* Ni5Co (space group P4/mmm, tetragonal), (001) biaxial strain, ε = +1.5%: HSE06 calculated band gap Eg 0.00 eV
* C14H14N4O4 (space group P-1, triclinic), (001) biaxial strain, ε = -1.5%: PBEsol+D3(BJ) calculated band gap Eg 1.51 eV
* AlNi12P3 (space group P4/mmm, tetragonal), at p = 12 GPa: HISS average volume per atom 9.8 Å³/atom
* Sn4CSi3 (space group Amm2, orthorhombic), (001) biaxial strain, ε = -0.5%: OFR2 density of states within about 0.2 eV of the Fermi energy 0.093 states/eV per atom
* TlHg2CuSe4 (space group Cm, monoclinic): PBEsol calculated band gap Eg 0.00 eV
* NiRu2CoLa2 (space group C2/m, monoclinic), fixed La2IrRu2Ni cell: PBEsol+DMFT largest local d moment surviving at long times in the paramagnet 0.745 μ_B, largest instantaneous d-electron local moment 1.591 μ_B, quasiparticle mass enhancement 1.689
* Re2Ta2STe7 (space group P3m1, trigonal), fixed V2Re2STe7 cell: rVV10 magnetic moment 0.06 μB per atom
* Sn2CdPb2S5 (space group R-3m, rhombohedral), (0001) biaxial strain, ε = +0.5%: r2SCAN average volume per atom 24.6 Å³/atom
* Zn3SiSe2F6 (space group P-3m1, trigonal): LDA electron band mass 0.38 m_0
* L12 Cu3Ag: rev-vdW-DF2 average volume per atom 13.2 Å³/atom
* tetradymite-type Bi2Te2Se (space group R-3m, rhombohedral), uniaxially strained by +1.5% along [1-100]: LDA average volume per atom 31.3 Å³/atom
* Al3NiPt2 (space group R3m, rhombohedral): r2SCAN lattice parameter a 4.048 angstrom, unit-cell edge length c 20.86 angstrom, density ρ 8.915 g/cc, average nearest-neighbor distance 2.500 angstrom
* La8As4Sb3P (space group I4/mmm), +4.5% uniaxial strain along [001]: SOGGA strain-induced change in total energy 25.06 meV per atom, tension-positive uniaxial stress 5.539 GPa
* Al2Co4MoTa (space group P4/mmm, tetragonal), (001) biaxial strain, ε = +0.75%: MGGAC magnetic moment 0.62 μB per atom
* ZnMnMg (space group P4/nmm, tetragonal): r²SCAN+rVV10 density of states within about 0.2 eV of the Fermi energy 0.568 states/eV per atom
* CrTi5 (space group Cmmm, orthorhombic): r²SCAN+rVV10 (remark: doubtful: it includes the strain energy of another functional's geometry) enthalpy of formation 0.07 eV per atom